First-principles data

1. InGaZnO4 in the amorphous state, In atom (with a share of the trapped electrons; neighbours O at 2.07, 2.18 and 2.38 Å; nearest metal Ga at 2.81 Å; 4.03 Å from the defect) at an O vacancy holding one H (charge -1; as H on metal; the missing O was bonded to 3 In and 1 Zn; nearest metals In at 2.1 Å, Zn at 2.3 Å, In at 2.5 Å, In at 2.8 Å and Ga at 3.0 Å): LAK on r2SCAN geometries (remark: such values missed their lab check, which had only other elements; a learned potential made the glass; it may ionize in a larger cell; metals trap two of the electrons, and in HSE06 such forms are almost never as stable as charge +1; includes a lasting rearrangement of the glass) indium-115 quadrupolar coupling C_Q -450 MHz, electric field gradient asymmetry parameter 0.44